transition state of the gas-phase reaction Hf(MeCp)2(CH3)2 + cyclo[OSiH2OSiH2OSiH2] → Hf(OSiH2OSiH2OSiH2(cyclo[C(CH3)CHCHCHCH]))(MeCp)(CH3)2, singlet path; second reactant: a molecular model of a siloxane ring of three Si; surface modeled: silica
functional: ωB97X-D3(BJ)
remark: another of the model's groups binds in the highest saddle, which may lie too low
length of the Hf-C bond being cleaved: 2.73 angstrom
Mayer bond order (MBO) of the Hf–C bond being broken: 0.44
length of the Si-O bond being cleaved: 1.83 angstrom
Mayer bond order (MBO) of the Si–O bond being broken: 0.64
r(Hf–O) for the bond being formed: 2.25 angstrom
Hf–O Mayer bond order (forming bond): 0.34